DFT results

According to DFT-LDA, BaBi2InLi [I-4m2, no. 119] has a formation energy of -0.65 eV atom⁻¹.